Calculated properties

- Fr₂NaInF₆ in Fm3̄m, No. 225: r2SCAN+D4+SOC effective mass of electrons 0.47 m_e
- Mg₂Hg₃S₄Se in R3m, No. 160: r2SCAN+SOC volume 25.1 A^3/atom